First-principles data

r²SCAN predicts that SrAg12 in I4/mmm has a nearest neighbours (Ag–Ag) of 2.75 Å and a nearest neighbours (Sr–Ag) of 3.39 Å. r²SCAN gives Al4Cu3Ni in P4/mmm a nearest neighbours (Ni–Al) of 2.48 Å and a nearest neighbours (Cu–Al) of 2.54 Å. r²SCAN gives Rh6SbW in P4/mmm a resistivity times mean free path along worst axis of 20.1 ×10⁻¹⁶ Ω m². r²SCAN predicts that Ti2Be17 in R-3m has a states at the Fermi level of 0.19 per eV per atom. r2SCAN+U+rVV10 predicts that C12H44Cl2MnN8O10 in P-1 has an energy of formation of -0.53 eV/atom. r2SCAN+rVV10 predicts that BaCeCuS3 in Cmcm has an energy of formation of -1.97 eV/atom. r²SCAN predicts that BaSr in P63/mmc has a plasma frequency of 1.66 eV, a rms Fermi velocity of 2.96 ×10⁵ m/s, a resistivity times mean free path of 54.9 ×10⁻¹⁶ Ω m², a lowest plasma frequency of 0.45 eV, a highest plasma frequency of 2.00 eV and a resistivity times mean free path along best axis of 37.7 ×10⁻¹⁶ Ω m². r²SCAN predicts that TiPt2Ga2 in Pmmn has a field gradient Vzz (Ti) of -2.49 ×10²¹ V/m², a field gradient's asymmetry (Ti) of 0.44, a quadrupole coupling size (Ti) of 14.9 MHz and a highest NQR line (Ti) of 3.12 MHz.